Calculations on the elementary step *RhCl(CO)₂ + *SiH₃ → *Rh(CO)₂ + *SiH₃Cl on the Si-terminated RhSi(011) surface (MnP structure, b < a < c) with RPBE//rev-vdW-DF2 (remark: this method puts whole depositions too far uphill) yield a reaction energy (each species adsorbed separately) of 0.14 eV.
With DFT (PBEsol), we obtain for non-polar orthorhombic (Pbcn) HfO2 with Sn on 37.5% of the cation sites (stress-free, one quasi-random Hf20Sn12O64 cell) (remark: not checked against measurements) a calculated band gap (counting any defect levels) of 3.15 eV.
With LAK on r2SCAN geometries, we obtain for an O atom (bonded to 2 Ga and 1 Zn; 3.03 Å from the defect) at an O vacancy (charge +2; the missing O was bonded to 1 Ga and 3 Zn; nearest metals Ga at 1.8 Å, Zn at 2.0 Å, Zn at 2.2 Å, Zn at 2.7 Å and In at 3.6 Å) in amorphous In-Ga-Zn oxide (In:Ga:Zn = 2:1:2) (remark: such values missed their lab check; a learned potential made the glass) a quadrupole coupling C_Q of ¹⁷O of -4.43 MHz.
With PW6B95-D3(BJ)//ωB97X-D3(BJ), we obtain for the gas-phase reaction SiCl(CH3)3 + cyclo[CH2SiH2CH2SiH2] → Si(CH3)3(CH2SiH2CH2SiH2Cl) (second reactant: a molecular model of a carbosilane ring of two Si; surface modeled: a low-k organosilicate) (remark: not checked against measurements) a reaction enthalpy at 298 K of -72.0 kJ/mol.
With transition-state theory on optB88-vdW//r2SCAN+rVV10, we obtain for the reaction O-[C3H9Si]* + HfCpCl3 → O-Hf(C5H5)Cl2* + [C3H9Si]Cl (HfCpCl3 = trichloro(cyclopentadienyl)hafnium) at a full inhibitor layer of (dimethylamino)trimethylsilane (bound by SiMe3(NMe2) + H* → SiC3H9* + C2H7N; 2.8 per nm²) on non-crystalline SiO₂ with 4.1 surface OH groups per square nanometer (1.45 nm² periodic slab, gas held at 10 Pa) (remark: not checked against measurements; one patch of a glass that a learned potential made; the slab has a lower form; with estimated vibrations) a Arrhenius activation energy of the reaction from the adsorbed state (250 °C) of 1.85 eV, a log10 of the rate constant of the reaction from the adsorbed state in s⁻¹ (250 °C) of -6.4, a log10 of the reverse rate constant in s⁻¹ (250 °C) of 0.9 and a log10 of the reaction probability per collision (250 °C) of -17.9.
With DFT (r2SCAN), we obtain for Si replacing Al at the coincidence heterointerface of Al₃Sc(111) and the Ti-terminated (111) face of TiN (substituting for Al 1.1 Å from the interface plane, one solute atom per 0.87 nm², matched at 1:4 surface cells, rotated by 0°, TiN strained by -3.4% and -3.4%) (remark: not checked against measurements; an idealized interface, with no sites tried inside the TiN) a segregation energy from a substitutional site in bulk Al3Sc (negative if bound) of -0.37 eV.
With CCSD(T)//ωB97X-D3(BJ), we obtain for the gas-phase dissociative electron attachment e⁻ + Mo(NtBu)H → MoH + NtBu⁻ (remark: not checked against measurements; some of this molecule's thresholds have a large triples correction) a thermochemical threshold energy at 0 K of 4.00 eV.
Calculations on interstitial N in RhAl [Pm-3m] (another low site, N next to 2 Al and 4 Rh, 1.49 Å from the nearest ideal Al site) with DFT (r2SCAN) yield a shortest N-Al distance of 1.78 Å and a shortest N-Rh distance of 2.16 Å.
Calculations on the aqueous cleavage of the Si-N bond of Si(NH2)2(OH)-NHSiH3 (a cluster model of silicon nitride) by HF (3 further explicit waters, etchant at 1 mol/L, associative path) with ωB97M-V/SMD//B3LYP-D4 (remark: this method missed its lab check; probably overstates the barrier, as another protonated group would leave first; ωB97M-V's Si-N barriers are far below those from measured etch rates) yield a Gibbs energy barrier at 25 °C (largest rise from the reactants or any minimum reached first) of 52.3 kJ/mol and a log10 of the Eyring rate per bond in s⁻¹ (25 °C, 1 mol/L of etchant) of 3.6.
Calculations on an isolated system of one neutral palladium atom and one neutral barium atom (most stable electronic state found, E = 0 for the dissociated atoms) with scalar-relativistic CCSD(T) (remark: not checked against measurements; less sure, as one determinant describes the pair poorly) yield an interaction energy (0.8 Å apart) of 702.0 eV.
With CCSD(T)//ωB97X-D3(BJ), we obtain for the gas-phase dissociative ionization e⁻ + Al(nPr)Cl → AlCl⁺ + nPr + 2 e⁻ (remark: not checked against measurements) a thermochemical threshold energy at 0 K of 10.50 eV.
With r2SCAN molecular dynamics, we obtain for the aluminum recoil atom in Al₂O₃ (corundum structure, PKA coordinated by 6 O, 190-atom supercell at 0 K, recoil direction [1 -0.1 -0.9 0.02], 42° from the direction to a bonded neighbor, impact parameter 0.5 Å with the Al atom 2.8 Å ahead, single trajectory, PKA energy 88.7 eV) a time of the highest potential energy of 53.4 fs, a distance of the struck atom from its site (at the highest potential energy) of 2.90 Å, a closest Al-Al approach in the cell of 1.15 Å, a closest Al-O approach in the cell of 1.14 Å and a closest O-O approach in the cell of 1.60 Å.
Calculations on the surface reaction CH₃OH(ads) + Cl(ads) → CH₃O(ads) + HCl(ads) on Mo(110) with optB88-vdW//rev-vdW-DF2 (remark: not checked against measurements) yield a reaction energy (each species adsorbed separately) of 0.88 eV.
Calculations on an O atom (bonded to 3 In and 1 Ga; 3.66 Å from the defect) at interstitial H (charge +1; as a hydroxyl; nearest metals In at 2.6 Å, Ga at 2.6 Å, In at 2.7 Å, Ga at 2.7 Å and Ga at 3.0 Å) in non-crystalline In–Ga–Zn oxide with [In]:[Ga]:[Zn] = 2:2:1 with DFT (r2SCAN) (remark: such values missed their lab check; a learned potential made the glass) yield a quadrupole coupling C_Q of ¹⁷O of 3.50 MHz and a field-gradient asymmetry η of 0.42.
With HSE06 on r2SCAN geometries (VASP), we obtain for Sn substituting for P at the (110) antiphase boundary in GaP [No. 216] (boundary with a lateral offset from the ideal structure, -1 charge state, energy at its bulk site set to zero) (remark: not checked against measurements; the reference site may not be converged) a site energy (1.0 Å from the fault's middle, beside 1 P and 3 Ga) of -0.595 eV and a site energy (2.9 Å from the fault's middle, beside 4 Ga) of 0.141 eV.
Calculations on molybdenum in an interstitial position (Moᵢ) in NNb [No. 187] with PBEsol on r2SCAN geometries (remark: not checked against measurements) yield a solution energy (against bulk Mo) of 11.79 eV.
Calculations on SiBrCl adsorbed on the Si-terminated HfSi(210) surface (b < c < a) with RPBE//rev-vdW-DF2 (remark: the same calculation in rev-vdW-DF2 missed its lab check) yield a formation energy (against HCl(g), SiH4(g), HBr(g) and H2(g)) of -1.88 eV.
Calculations on gaseous Sr(O2CH) (name: (formato)strontium) with B2GP-PLYP-D3(BJ)//ωB97X-D3(BJ) (remark: not checked against measurements) yield a vertical ionization energy of 5.27 eV, an adiabatic ionization energy of 5.15 eV, a vertical electron affinity of 0.73 eV, an adiabatic electron affinity of 0.78 eV and an anion vertical detachment energy of 0.84 eV.
Calculations on the gas-phase reaction ZrCl3(OSiH3) → ZrCl3 + OSiH3 with PBE0-D3(BJ) (remark: not checked against measurements) yield a bond dissociation enthalpy at 298 K of 535.8 kJ/mol and a reaction entropy at 298 K and 1 bar of 165 J/(mol K).
Calculations on the reaction SiBrI3* → SiBrI2* + I* on Si-terminated hexagonal MoSi2(10-11) with harmonic transition-state theory on RPBE//rev-vdW-DF2 (remark: the reactant is unbound in this method, so this means little) yield a log10 of the forward rate constant in s⁻¹ (200 °C) of 6.9, a log10 of the forward rate constant in s⁻¹ (300 °C) of 8.0 and a log10 of the forward rate constant in s⁻¹ (400 °C) of 8.7.
Calculations on a chlorine-for-oxygen substitution (Cl_O) in β-Ga₂O₃ (Wyckoff letter i, multiplicity 4, bonded to 3 Ga, mean bond length 1.91 Å) with hybrid DFT (HSE06) (remark: a further charge may be stable; this method missed its lab check) yield a highest stable charge of 1 e and a lowest stable charge of 0.00 e.
With DFT (r2SCAN), we obtain for a Zn atom (bonded to 4 O at 1.94 to 2.08 Å) in non-crystalline In–Ga–Zn oxide with [In]:[Ga]:[Zn] = 4:2:3 (non-defective cell, melt-quench realization 6) (remark: such values missed their lab check; a learned potential made the glass) a quadrupole coupling C_Q of ⁶⁷Zn of -20.8 MHz and a field-gradient asymmetry η of 0.19.
Calculations on a C atom (bonded to 3 H and Al; one of 2 alike) of intact adsorbed AlMe2Cl on a-Si₃N₄ surface at coverages of 4.3 nm⁻² for NH₂ and 4.3 nm⁻² for NH (surface concentration Γ = 0.86 nm⁻²) with r2SCAN+rVV10 (remark: one small patch, and a learned potential made the glass; the surface is metastable, as it has a lower form) yield a shortest bond length C-H of 1.09 Å, a longest bond length C-H of 1.10 Å, a bond length C-Al of 1.96 Å and a height above the adsorbate-free surface's top heavy atom of 1.9 Å.
Calculations on GeLaPt [No. 109] (r2SCAN-optimized geometry) with HSE06 + Boltzmann transport with a constant mean free path (remark: the same calculation in r2SCAN missed its lab check) yield an ordinary weak-field Hall coefficient at 295 K (negative if electron-like) (field along a) of 3.41 ×10⁻¹⁰ m³/C, an ordinary weak-field Hall coefficient at 295 K (negative if electron-like) (field along c) of 0.140 ×10⁻¹⁰ m³/C and an ordinary weak-field Hall coefficient at 295 K (negative if electron-like) (averaged over directions) of 2.32 ×10⁻¹⁰ m³/C.